Computed values

Ca3N2 [R-3c]; r²SCAN; volumetric mass density 2.72 g/cm3; formation energy with respect to competing phases 17 meV/atom; cohesive energy of the solid 4.10 eV per atom; vs experimental value: Ca3N2 (γ, orthorhombic): density = 2.73 g/cm³ (theoretical density)
LiBa2Ir3 [R-3m]; PBE; volumetric mass density 11.25 g/cm3; formation energy with respect to competing phases 27 meV/atom; cohesive energy of the solid 4.68 eV per atom; total DOS at the Fermi energy 0.68 per eV per atom
KNa2AlV2O8 [P-3m1]; r²SCAN; volumetric mass density 3.23 g/cm3; formation energy with respect to competing phases -5 meV/atom; cohesive energy of the solid 5.39 eV per atom
BaSc4Ru2Sb [Cmcm]; PBE; volumetric mass density 5.46 g/cm3; formation energy with respect to competing phases -54 meV/atom; cohesive energy of the solid 4.99 eV per atom; total DOS at the Fermi energy 0.53 per eV per atom